Calculated properties

HSE gives Si incorporated on the Ge sublattice in α-quartz GeO₂ [#152] (remark: this charge state isn't settled) a distance from the Si atom to its nearest neighbour, O (charge 0) of 1.62 Å and a displacement of the Si atom from the lattice site (charge 0) of 0.03 Å.

DD-RSH-CAM predicts that Si on O's site in HfZrO4 [P-1] (an ordered alloy, on the 2i site with 1 Hf + 2 Zr + 1 O neighbours at a mean 2.20 Å) has a distance from the Si atom to its nearest neighbour, O (charge +6) of 1.68 Å, a displacement of the Si atom from the lattice site (charge +6) of 1.99 Å, a distance from the Si atom to its nearest neighbour, O (charge +4) of 1.65 Å, a displacement of the Si atom from the lattice site (charge +4) of 1.34 Å, a distance from the Si atom to its nearest neighbour, O (charge +2) of 1.69 Å and a displacement of the Si atom from the lattice site (charge +2) of 1.43 Å.